DFT results

Ga6Cd5O14(110) surface [Cmc2_1] by r2SCAN meta-GGA -> chlorine adsorption energy E_ads using this trial's XC functional 0.34 eV